| formula | symmetry | theory | result |
|---|---|---|---|
| Nb$_{2}$SrO$_{4}$ | #59 | r²SCAN | energy above competing phases -26 meV/atom |
| Zr$_{5}$Sc$_{3}$Li$_{2}$N$_{9}$ | #10 | r²SCAN | energy above competing phases 13 meV/atom; states at Fermi level 0.18 per eV per atom |
| dinickel germanide | #11 | r²SCAN | energy above competing phases 24 meV/atom; states at Fermi level 0.35 per eV per atom |
| BiTi6S13Cl | P3 | HSE06+D3 | energy above competing phases 67 meV/atom |
| Pd$_{3}$Th | #221 | r²SCAN | energy above competing phases 42 meV/atom; states at Fermi level 0.38 per eV per atom |
| LiGeO$_{2}$F | #6 | r²SCAN+rVV10 | energy above competing phases 48 meV/atom |
| ThMnCu4 | F-43m | r²SCAN | energy above competing phases 41 meV/atom; states at Fermi level 0.53 per eV per atom |
| Sr2C3 | C2/m | r²SCAN+rVV10 | energy above competing phases -69 meV/atom |
| Pd$_{6}$Ca$_{2}$Si | #166 | r²SCAN | energy above competing phases -37 meV/atom; states at Fermi level 0.20 per eV per atom |
| Zn$_{9}$CuNi$_{12}$RbSb$_{2}$ | #123 | r²SCAN | energy above competing phases 23 meV/atom; states at Fermi level 0.30 per eV per atom |
| double perovskite CaBa$_{2}$TeO$_{6}$ | - | r²SCAN | energy above competing phases -93 meV/atom |
| In$_{2}$AuPdRh | #65 | r²SCAN+rVV10 | energy above competing phases 59 meV/atom; states at Fermi level 0.38 per eV per atom |
| CaPaSb2 (calcium protactinium antimonide) | I41/amd | r²SCAN | energy above competing phases 9 meV/atom |
| Sr5Rh6Ga6 | Im-3m | r²SCAN | energy above competing phases 212 meV/atom; states at Fermi level 0.68 per eV per atom |
| Ga$_{2}$Nd$_{2}$SrO$_{7}$ | #9 | r²SCAN | energy above competing phases 32 meV/atom |
| RuZn$_{8}$Mg$_{31}$O$_{40}$ | #123 | r²SCAN | energy above competing phases 35 meV/atom |